Calculated properties

| Formula | Symmetry | Case | Functional | Remark | Result | measured |
|---|---|---|---|---|---|---|
| WMoS4 | R3m | V substituting for Mo, 1 in 4 | PET-OMAD-S+D3(BJ) (machine-learned potential) | - | substitutional energy -0.26 eV | - |
| ZrGe$_2$Si$_3$N$_8$ | Pm, No. 6 | neutral N vacancy (site 1 of 8), 42-site supercell, all Δμ = 0 relative to the elemental phases | PBEsol | - | formation enthalpy 3.53 eV | - |
| ordered Mg$_{0.75}$Zn$_{0.25}$O | Pm-3m, No. 221 | - | HSEsol | - | computed largest E$_g$ near the Fermi energy 3.848 eV; computed energy gap between occupied and unoccupied states 3.848 eV | - |
| ordered Sc$_{0.25}$Al$_{0.75}$N | Pm-3m, No. 221 | neutral N vacancy (next to 4 Al and 2 Sc), 32-site supercell, all Δμ = 0 relative to the elemental phases | r²SCAN | - | formation enthalpy 4.77 eV | - |
| hexagonal H$_2$CdO$_2$ | - | isolated sheet, 2-layer stack | rev-vdW-DF2 | - | cleavage energy 0.48 J/m^2 | - |
| PdF$_4$(110) | I4$_1$md, No. 109 | 9.3 Å thick layer | PBEsol | - | average nearest-neighbor distance ⟨d$_{NN}$⟩ 1.892 Å; film thickness measured between the outermost atomic centers 8.937 Å; min. internuclear distance 1.847 Å | - |
| MgBr2 | - | sheet | HSE06@PBE | - | computed bandgap energy 4.79 eV | - |
| ordered Mg$_{0.6}$Zn$_{0.4}$O | Immm, No. 71 | - | MACE-MPA-0 (machine-learned potential) | - | heat of formation -2.28 eV atom⁻¹ | - |
| B1 InN(110) | - | 11.7 Å thick layer | PBE | - | average nearest-neighbor distance ⟨d$_{NN}$⟩ 2.296 Å; film thickness measured between the outermost atomic centers 9.922 Å; min. internuclear distance 2.217 Å | - |
| Hf3Se5Te | R3 | - | PBE+D3(BJ) | without LO-TO splitting | maximum zone-center phonon frequency (no LO-TO splitting) 215 1/cm | - |
| α-cristobalite SiO2 | P41212 | (100) surface, 7.6 Å film | HSE06@PBE | - | electron affinity χ 1.82 eV | SiO2 (amorphous): electron affinity = 0.9 eV (298 K) |
| InGaScAlO6 | R3 | - | RPBE | doubtful: it includes the strain energy of another functional's geometry | heat of formation -2.23 eV atom⁻¹ | - |
| CoCu(001) | P2/m, No. 10 | 14.2 Å thick layer | PBEsol | - | average nearest-neighbor distance ⟨d$_{NN}$⟩ 2.411 Å; film thickness measured between the outermost atomic centers 12.30 Å; min. internuclear distance 2.364 Å | - |
| InAlO$_3$(001) | C2/m, No. 12 | 11.7 Å thick layer | PBE | - | electron affinity χ 5.42 eV | - |
| TaC | - | (001) slab, with a thickness of about 11 Å | revPBE | - | electronic density of states near the Fermi level (within about 0.2 eV) 0.344 states/eV per atom | - |
| ordered Ga$_{0.5}$Al$_{0.5}$As(010) | Cm, No. 8 | 10.0 Å thick layer | PBEsol | - | ionization potential 5.31 eV | - |